First-principles data

formula, space group, case, method, result
hexagonal CaMoB4, P6/mmm, -, r²SCAN, solar absorptance α_s (flat surface) 45 %; plasmonic figure of merit −ε′/ε″ at 800 nm 0.39; R(800 nm) 60 %; light transmittance τ_v of a layer of thickness 10 nm under daylight illumination 34 %; 800 nm reflectivity contrast between light polarizations 7 points
rhombohedral HgSn(BO3)2, R-3, -, r²SCAN, DOS effective mass of electrons m_de 0.46 m₀; minimum directional electron effective mass 0.39 m₀; effective electron mass m_n* in the direction of largest mass 0.65 m₀; splitting between the lowest and next conduction bands at the conduction band minimum 3.48 eV; density of states effective mass of holes m_dh 5.65 m₀; minimum eigenvalue of the hole effective-mass tensor 1.51 m₀
Zr5Pb3Sb, P63/mcm, -, PBEsol, theoretical density 9.87 g cm⁻³; N(E_F) 0.43 per eV per atom
trigonal Th3C2As, P-3m1, compare: mixture, RPBE against the same mixture, RPBE formation energy with respect to the mixture of competing phases 0.0 meV/atom